Calculated properties

| crystal | symmetry | method | incompressibility [GPa] |
|---|---|---|---|
| KAlF4 | P21/m | r2SCAN meta-GGA | 46 |
| Sr2ZnSi2O7 | P-42_1m | r2SCAN meta-GGA | 98 |
| CrNb3Se6 | P6322 | r2SCAN meta-GGA | 72 |
| CaMgCo2F8 | Cmmm | r2SCAN+U | 99 |